Simulation summary

Task: estimate the HSE06 on r2SCAN geometries result for an In atom (bonded to 7 O; to 6 O without the defect; 2.58 Å from the defect) at interstitial H (charge +1; as a hydroxyl; nearest metals Zn at 2.3 Å, Ga at 2.4 Å, In at 2.6 Å, Ga at 3.0 Å and In at 3.0 Å) in non-crystalline In–Ga–Zn oxide with [In]:[Ga]:[Zn] = 3:2:1 (remark: such values missed their lab check, which had only other elements; a learned potential made the glass; the sign means little, as η is near 1).
Answer: ¹¹⁵In quadrupolar coupling constant C_Q -73 MHz

Task: estimate the DFT-r2SCAN result for an In atom (bonded to 6 O at 2.06 to 2.39 Å) in InGaZnO4 (amorphous, quench rate = 3 K/ps) (melt-quench model no. 6, without defects) (remark: such values missed their lab check, which had only other elements; a learned potential made the glass).
Answer: ¹¹⁵In quadrupolar coupling constant C_Q 238 MHz and asymmetry parameter of the nuclear quadrupole interaction 0.69

Task: estimate the DFT-r2SCAN result for an In atom (bonded to 4 O at 2.01 to 2.14 Å) in amorphous In-Ga-Zn oxide (In:Ga:Zn = 2:1:3) (defect-free, quenched sample 6) (remark: such values missed their lab check, which had only other elements; a learned potential made the glass).
Answer: ¹¹⁵In quadrupolar coupling constant C_Q 346 MHz and asymmetry parameter of the nuclear quadrupole interaction 0.38

Q: What does HSE06 on r2SCAN geometries give for an In atom (bonded to 6 O; 4.00 Å from the defect) at an O vacancy holding one H (charge +1; as H on metal; the missing O was bonded to 1 In and 2 Ga; nearest metals Ga at 2.0 Å, In at 2.1 Å, Ga at 3.0 Å, Ga at 3.1 Å and Ga at 3.6 Å) in non-crystalline In-Ga oxide of metal composition In:Ga = 1:5 (remark: such values missed their lab check, which had only other elements; a learned potential made the glass)?
A: The ¹¹⁵In quadrupolar coupling constant C_Q is 198 MHz.